When AuLiO6Ta2 in #146 (on the lattice of LiAgTa2O6) is calculated with DFT-PBEsol, the mean nearest-neighbour distance is 1.994 angstrom and the average nearest-neighbor distance at the 3-coordinate Au site is 2.263 angstrom.
We ran DFT-PBEsol on ordered Ga0.5Sc0.5BN2 in #8 and found that its V/N is 9.0 Å³ per atom.
We ran rev-vdW-DF2 on ordered MoSe0.5Te1.5 in #187 (+0.5% biaxial strain in the (0001) plane) and found that its V/N is 24.2 Å³ per atom.
When BaO6SnZr2 in #25 is calculated with DFT-PBE, the theoretical direct band gap is 3.100 eV.